Within r2SCAN+rVV10, 4H-PbI2 is found to have a NN Pb–I separation of 3.24 Å.
Within r2SCAN, Sc8NiGa2 (C2/m, no. 12) is found to have a NN Sc–Ni separation of 2.61 Å and a NN Sc–Ga separation of 2.80 Å.
Na3PuBr6 (R3) was studied in r2SCAN+rVV10, where its NN Pu–Br separation equals 2.87 Å and its NN Na–Br separation equals 2.89 Å.
BaSrSb (F-43m, no. 216) was studied in r2SCAN+rVV10, where its NN Ba–Sb separation equals 3.47 Å and its NN Sr–Sb separation equals 3.47 Å.
Within r2SCAN, Ta2Cr3Co (R-3m, no. 166) is found to have a nearest-neighbour Cr–Cr distance of 2.40 Å, a NN Cr–Co separation of 2.45 Å and a NN Ta–Co separation of 2.82 Å.
Within r2SCAN+rVV10, Sr2Sb (I4/mmm, no. 139) is found to have a NN Sr–Sb separation of 3.32 Å.
PdAuZnGa (F-43m, no. 216) was studied in r2SCAN, where its NN Au–Zn separation equals 2.69 Å and its NN Pd–Ga separation equals 2.69 Å.
Within r2SCAN, BaSrSn (P-62m, no. 189) is found to have a NN Sr–Sn separation of 3.38 Å and a NN Ba–Sn separation of 3.75 Å.
Within r2SCAN, TiNiPt2 (P4/mmm, no. 123) is found to have a NN Ni–Pt separation of 2.68 Å and a NN Ti–Pt separation of 2.68 Å.
Within r2SCAN, Y4AuC2Sb (P-6m2, no. 187) is found to have a NN Y–C separation of 2.51 Å, a NN Y–Au separation of 3.01 Å and a NN Y–Sb separation of 3.21 Å.
Pd8AuIn2 (C2/m, no. 12) was studied in r2SCAN, where its NN Pd–In separation equals 2.70 Å and its NN Pd–Au separation equals 2.73 Å.
RhAl4 (C2/c, no. 15) was studied in r2SCAN, where its NN Rh–Al separation equals 2.41 Å and its nearest-neighbour Al–Al distance equals 2.59 Å.
Na2Mn2VSe6 (C2/m) was studied in r2SCAN, where its NN Mn–Se separation equals 2.53 Å, its NN V–Se separation equals 2.56 Å and its NN Na–Se separation equals 2.95 Å.
Within r2SCAN, V2PtC (P63/mmc) is found to have a NN V–C separation of 2.00 Å and a NN V–Pt separation of 2.72 Å.
Within r2SCAN+rVV10, Cs4AuBrF2 (I4/mmm, no. 139) is found to have a NN Cs–F separation of 2.86 Å, a NN Cs–Au separation of 3.66 Å and a NN Cs–Br separation of 3.66 Å.
Within r2SCAN, PdGa3 (Cmcm, no. 63) is found to have a nearest-neighbour Ga–Ga distance of 2.51 Å and a NN Pd–Ga separation of 2.52 Å.
NpH3 (Cmc2_1, no. 36) was studied in r2SCAN, where its nearest-neighbour H–H distance equals 2.14 Å and its NN Np–H separation equals 2.20 Å.
Within r2SCAN+U, CdZnNi2F8 (Cmmm) is found to have a NN Ni–F separation of 1.99 Å, a NN Zn–F separation of 2.02 Å and a NN Cd–F separation of 2.19 Å.
C10H8FeN4O2 (P-1, no. 2) was studied in r2SCAN+rVV10, where its NN C–H separation equals 1.08 Å, its NN O–N separation equals 1.19 Å, its NN C–N separation equals 1.34 Å and its NN Fe–N separation equals 1.61 Å.
AgCrSe2 (R3m) was studied in r2SCAN, where its NN Cr–Se separation equals 2.52 Å and its NN Ag–Se separation equals 2.53 Å.
Cs2PuO2F4 (C2/m, no. 12) was studied in r2SCAN+U, where its NN Pu–O separation equals 1.77 Å, its NN Pu–F separation equals 2.21 Å and its NN Cs–F separation equals 3.05 Å.
NaOsF8 (P4/nmm, no. 129) was studied in r2SCAN, where its NN Os–F separation equals 1.89 Å and its NN Na–F separation equals 2.71 Å.
Nb2V3Mo3 (Immm, no. 71) was studied in r2SCAN, where its NN V–Mo separation equals 2.58 Å and its nearest-neighbour Nb–Nb distance equals 2.73 Å.
VCr3Rh12 (P4/mmm, no. 123) was studied in r2SCAN, where its nearest-neighbour Rh–Rh distance equals 2.65 Å, its NN V–Rh separation equals 2.65 Å and its NN Cr–Rh separation equals 2.66 Å.